Calculated properties

We ran PBEsol on the band of the Si-H stretch of SiH3 bonded to Ge (2 modes per cell) at the reacting site after the step Si2H6(g) → SiH3* + SiH3* (at two bonded surface atoms (bare Ge and bare Ge)) on Si(110) surface with all other sites capped by H (cell covering 1.3 square nanometres) (remark: the product may have lower forms) and found that its mean harmonic wavenumber weighted by IR intensity is 2166 cm⁻¹.
We ran r2SCAN on glide on (110) with slip vector 1/2[1-11] in rhodium aluminide (RhAl) (space group Pm-3m) (2% biaxial tensile strain in the plane) and found that its magnitude of the slip vector is 2.631 Å.
We ran transition-state theory on rev-vdW-DF2//r2SCAN+rVV10 on tricarbonyl(trimethylenemethane)ruthenium adsorbed on a full inhibitor layer of bis(dimethylamino)dimethylsilane (bound by SiMe2(NMe2)2 → SiC6H17N2* + ½ H2; 1.9 per nm²), less one molecule per cell, on bare ruthenium(0001) (cell footprint 1.57 nm²) (remark: not checked against measurements; with estimated vibrations) and found that its Arrhenius activation energy of molecular desorption at 250 °C is 2.77 eV, its log10 k_des (k_des in s⁻¹) for desorption of the intact molecule at 150 °C is -14.8, its log10 k_des (k_des in s⁻¹) for desorption of the intact molecule at 250 °C is -8.5 and its log10 k_des (k_des in s⁻¹) for desorption of the intact molecule at 350 °C is -4.2.
We ran ωB97M-V//ωB97X-D3(BJ) on the gas-phase dissociation Hf(NMe2)2(OMe)⁺ → Hf(NMe2)(OMe)⁺ + NMe2 (remark: not checked against measurements) and found that its dissociation energy at 0 K is 4.20 eV.
When Ca on a lattice site in iridium (Ir) (space group Fm-3m) is calculated with RPBE + defect scattering theory (remark: spin-orbit coupling would change it), the residual resistivity increase per at.% of defects, dilute limit is 3.93 μΩ cm per at.%.
We ran PBEsol on r2SCAN geometries on an added Ti atom in a-W₂N (initially placed in the largest voids and relaxed, averaged over sites) (remark: the same calculation in r2SCAN missed its lab check; a learned potential made the glass; other atoms move most in some hops; the glass settled further at some sites; a lower path may be missing; single hops understate the barrier to diffusion) and found that its lowest barrier for a single hop is 2.00 eV and its solution energy at the saddle point of the lowest-barrier hop, relative to bulk Ti is 0.06 eV.
When the reaction of Si(OH)₃-SiH₃ with H₂O₂/HF in water (Si-Si bond oxidation, silicon cluster model) (3 additional explicit water molecules, 1 M preassociated etchant, stepwise oxidation) is calculated with ωB97M-V/SMD//B3LYP-D4 (remark: this method missed its lab check), the ΔEel(separated reactants → reactant complex) is -44.7 kJ mol⁻¹, the relative electronic energy of TS1 (Si–O formation and H transfer, separated reactants set to zero) is 7.4 kJ mol⁻¹, the electronic energy of the intermediate (IM, adduct) relative to the separated-reactant asymptote is 5.8 kJ mol⁻¹, the electronic energy of the second transition state relative to the separated reactants (Si-O forms, Si-Si breaks, O-O breaks and 2 H transfers) is 41.6 kJ/mol and the electronic energy of the product complex relative to the isolated reactants is -599.8 kJ mol⁻¹.
We ran CCSD(T)//PBE0-D3(BJ) on the gas-phase reaction AlCl3(NH3) → AlCl3 + NH3 and found that its ΔH_diss(298 K) of the bond is 153.7 kJ mol⁻¹.